Be4TeSe3 in Pmn21 (carriers: holes) was studied in HSE06, where its HSE06 hole effective mass along the lightest direction equals 0.33 mₑ, its largest eigenvalue of the HSE06 hole effective mass tensor equals 1.08 mₑ, its assured HSE06 hole DOS effective mass equals 0.51 mₑ, its valence band complexity factor N_v*K* from HSE06 equals 1.0, its assured HSE06 complexity factor for holes equals 1.0 and its minimum same-k energy spacing between the topmost valence band and the next near the valence band maximum in HSE06 equals 0.10 eV.
Within HSE06, Tl4In3AlS8 in Cc (carriers: holes) is found to have a HSE06 hole effective mass along the lightest direction of 0.29 mₑ, a largest eigenvalue of the HSE06 hole effective mass tensor of 0.78 mₑ, an assured HSE06 hole DOS effective mass of 0.52 mₑ, a valence band complexity factor N_v*K* from HSE06 of 1.1, an assured HSE06 complexity factor for holes of 1.1 and a minimum same-k energy spacing between the topmost valence band and the next near the valence band maximum in HSE06 of 0.33 eV.
Ag2BeSiSe4 in Pc (carriers: holes) was studied in HSE06, where its HSE06 hole effective mass along the lightest direction equals 0.31 mₑ, its largest eigenvalue of the HSE06 hole effective mass tensor equals 1.38 mₑ, its assured HSE06 hole DOS effective mass equals 0.75 mₑ, its valence band complexity factor N_v*K* from HSE06 equals 1.3, its assured HSE06 complexity factor for holes equals 1.3 and its minimum same-k energy spacing between the topmost valence band and the next near the valence band maximum in HSE06 equals 0.07 eV.
monoclinic Al₂CaSr₂As₂P₂ in C2/c, monoclinic (carriers: holes) was studied in HSE06, where its HSE06 hole effective mass along the lightest direction equals 0.21 mₑ, its largest eigenvalue of the HSE06 hole effective mass tensor equals 1.04 mₑ, its assured HSE06 hole DOS effective mass equals 0.49 mₑ, its valence band complexity factor N_v*K* from HSE06 equals 1.2, its assured HSE06 complexity factor for holes equals 1.2 and its minimum same-k energy spacing between the topmost valence band and the next near the valence band maximum in HSE06 equals 0.25 eV.
Within HSE06, orthorhombic Ga₃PSe₃ in C222₁, orthorhombic (carriers: holes) is found to have a HSE06 hole effective mass along the lightest direction of 0.55 mₑ, a largest eigenvalue of the HSE06 hole effective mass tensor of 0.83 mₑ, an assured HSE06 hole DOS effective mass of 0.56 mₑ, a valence band complexity factor N_v*K* from HSE06 of 0.8, an assured HSE06 complexity factor for holes of 0.8 and a minimum same-k energy spacing between the topmost valence band and the next near the valence band maximum in HSE06 of 0.11 eV.
triclinic GaAgSi₃H₂Br₃ in P-1, triclinic (carriers: holes) was studied in HSE06, where its HSE06 hole effective mass along the lightest direction equals 0.33 mₑ, its assured HSE06 hole DOS effective mass equals 1.29 mₑ, its valence band complexity factor N_v*K* from HSE06 equals 3.5, its assured HSE06 complexity factor for holes equals 3.5 and its minimum same-k energy spacing between the topmost valence band and the next near the valence band maximum in HSE06 equals 0.03 eV.
triclinic ordered K₁.₇₅Li₀.₂₅Pb₂O₃ in P1, triclinic (carriers: holes) was studied in HSE06, where its HSE06 hole effective mass along the lightest direction equals 0.33 mₑ, its largest eigenvalue of the HSE06 hole effective mass tensor equals 0.37 mₑ, its assured HSE06 hole DOS effective mass equals 0.34 mₑ, its valence band complexity factor N_v*K* from HSE06 equals 0.9, its assured HSE06 complexity factor for holes equals 0.9 and its minimum same-k energy spacing between the topmost valence band and the next near the valence band maximum in HSE06 equals 0.74 eV.
orthorhombic AlSiCN in Pmn2₁, orthorhombic (carriers: holes) was studied in HSE06, where its HSE06 hole effective mass along the lightest direction equals 0.28 mₑ, its assured HSE06 hole DOS effective mass equals 0.81 mₑ, its valence band complexity factor N_v*K* from HSE06 equals 1.5, its assured HSE06 complexity factor for holes equals 1.5 and its minimum same-k energy spacing between the topmost valence band and the next near the valence band maximum in HSE06 equals 0.10 eV.